compound & space group & method & remark & compression modulus [GPa] \\
\hline
HgCd5S4Te2 & R3, no. 146 & PBEsol & - & 51 \\
MgHg2TeSSe & P21, no. 4 & r2SCAN & - & 48 \\
Al4NPAs2 & Amm2, no. 38 & PBEsol & - & 88 \\
Hf5Au & P4/mmm, no. 123 & vdW-DF3-opt1 & - & 122 \\
Ti5Cu & Cmmm, no. 65 & PET-OMAD-S (machine-learned potential) & doubtful: it relaxed to a cell whose proportions differ from the given one's by over 8% & 108 \\
PtNiCuAl3 & P4mm, no. 99 & HSE12 & - & 161 \\
RuAl3 & Pm-3n, no. 223 & PET-OMAD-S (machine-learned potential) & - & 144 \\
ZrSc3Ag4Ga4 & C2/m, no. 12 & PET-OMat-S (machine-learned potential) & - & 84 \\
Ba2AsTaO6 & Fm-3m, no. 225 & MACE-MPA-0 (machine-learned potential) & - & 140 \\
AuSbO2 & P21/m, no. 11 & r2SCAN & - & 40 \\
Ga2BP3 & Imm2, no. 44 & PET-MAD-S 1.6 (machine-learned potential) & - & 100 \\
HfAl5 & Cmmm, no. 65 & PET-OMat-S (machine-learned potential) & doubtful: the cell is unstable against strain in DFT & 95 \\
HgZn7S6Te2 & P3m1, no. 156 & PET-OMat-S+D3(BJ) (machine-learned potential) & - & 62 \\
CsRbSn2O3 & R-3m & PBEsol & - & 24 \\
MoCu2Al & P4/mmm & PBEsol & - & 180 \\
Fe2AlSi2 & P-3m1, no. 164 & MACE-MPA-0 (machine-learned potential) & - & 180 \\
W2TiC3 & I4/mmm, no. 139 & PBEsol & - & 343 \\
Ag2Au2Sn & Cm, no. 8 & MACE-MPA-0 (machine-learned potential) & - & 83 \\
BiInO2S & P4mm, no. 99 & LDA & - & 98 \\
TaNi2Cu & I4/mmm, no. 139 & MACE-MPA-0 (machine-learned potential) & - & 201 \\
BaLa2O2 & I4/mmm, no. 139 & PBEsol & - & 24 \\
ZrTi3Si2Ge2 & Pm, no. 6 & PBEsol & - & 145 \\
NaLi2Se9 & Imm2, no. 44 & PBEsol & - & 28 \\
HfRhPtZn & I-4m2 & HSE06 & - & 197 \\
Al3N2As & P63mc, no. 186 & PET-OMAD-S (machine-learned potential) & - & 124 \\
Ta2Mn3Si & R-3m, no. 166 & HSE06 & doubtful & 142 \\
In4S3 & R-3m, no. 166 & PBEsol & - & 49 \\
Mg2SrWO6 & C2/m, no. 12 & PBEsol & - & 126 \\
Rb2YSbTe4 & P2/m, no. 10 & PBEsol & - & 29 \\
Zn3In3As2PTe3 & Cm & MACE-MPA-0+D3(BJ) (machine-learned potential) & - & 58 \\
LiLaAg2 & R-3m, no. 166 & PET-OMAD-S (machine-learned potential) & - & 49 \\
KHBr2 & I4/mcm, no. 140 & PBEsol & - & 14 \\